DFT results

DFT-r2SCAN gives BaCaAg3 [No. 63] a Drude plasma frequency of 3.89 eV, an rms Fermi velocity ⟨v_F²⟩^(1/2) of 5.93 ×10⁵ m/s, an interconnect figure of merit ρλ of 20.6 ×10⁻¹⁶ Ω m², a smallest principal plasma frequency of 3.45 eV, an ωp,max of 4.42 eV and a resistivity scaling figure of merit ρλ for the best axis of 16.0 ×10⁻¹⁶ Ω m².
DFT-r2SCAN gives BaMgIrGa2 [P4/mmm] a Drude plasma frequency of 2.66 eV, an rms Fermi velocity ⟨v_F²⟩^(1/2) of 3.75 ×10⁵ m/s, an interconnect figure of merit ρλ of 28.4 ×10⁻¹⁶ Ω m², a smallest principal plasma frequency of 2.52 eV, an ωp,max of 2.73 eV and a resistivity scaling figure of merit ρλ for the best axis of 27.2 ×10⁻¹⁶ Ω m².
DFT-r2SCAN predicts that PtCu4Au2 [No. 139] has a Drude plasma frequency of 5.77 eV, an rms Fermi velocity ⟨v_F²⟩^(1/2) of 7.86 ×10⁵ m/s, an interconnect figure of merit ρλ of 12.3 ×10⁻¹⁶ Ω m², a smallest principal plasma frequency of 5.63 eV, an ωp,max of 6.03 eV and a resistivity scaling figure of merit ρλ for the best axis of 11.0 ×10⁻¹⁶ Ω m².
DFT-r2SCAN predicts that Mg2Ag3Al [No. 65] has a Drude plasma frequency of 6.93 eV, an rms Fermi velocity ⟨v_F²⟩^(1/2) of 11.9 ×10⁵ m/s, an interconnect figure of merit ρλ of 12.6 ×10⁻¹⁶ Ω m², a smallest principal plasma frequency of 6.52 eV, an ωp,max of 7.43 eV and a resistivity scaling figure of merit ρλ for the best axis of 11.0 ×10⁻¹⁶ Ω m².
DFT-r2SCAN gives La2Ni2Al3 [No. 12] a Drude plasma frequency of 3.57 eV, an rms Fermi velocity ⟨v_F²⟩^(1/2) of 3.72 ×10⁵ m/s, an interconnect figure of merit ρλ of 15.4 ×10⁻¹⁶ Ω m², a smallest principal plasma frequency of 2.92 eV, an ωp,max of 4.04 eV and a resistivity scaling figure of merit ρλ for the best axis of 13.3 ×10⁻¹⁶ Ω m².
DFT-r2SCAN predicts that Ti4SiPN2 [No. 187] has a Drude plasma frequency of 3.90 eV, an rms Fermi velocity ⟨v_F²⟩^(1/2) of 4.62 ×10⁵ m/s, an interconnect figure of merit ρλ of 15.6 ×10⁻¹⁶ Ω m², a smallest principal plasma frequency of 2.92 eV, an ωp,max of 4.30 eV and a resistivity scaling figure of merit ρλ for the best axis of 13.1 ×10⁻¹⁶ Ω m².
DFT-r2SCAN gives Ba2Au4Zn3In [No. 115] a Drude plasma frequency of 4.06 eV, an rms Fermi velocity ⟨v_F²⟩^(1/2) of 5.82 ×10⁵ m/s, an interconnect figure of merit ρλ of 18.8 ×10⁻¹⁶ Ω m², a smallest principal plasma frequency of 3.15 eV, an ωp,max of 4.45 eV and a resistivity scaling figure of merit ρλ for the best axis of 15.5 ×10⁻¹⁶ Ω m².
DFT-r2SCAN gives Ti3Ga2Al [Cmmm] a Drude plasma frequency of 4.86 eV, an rms Fermi velocity ⟨v_F²⟩^(1/2) of 4.74 ×10⁵ m/s, an interconnect figure of merit ρλ of 10.2 ×10⁻¹⁶ Ω m², a smallest principal plasma frequency of 4.35 eV, an ωp,max of 5.14 eV and a resistivity scaling figure of merit ρλ for the best axis of 9.37 ×10⁻¹⁶ Ω m².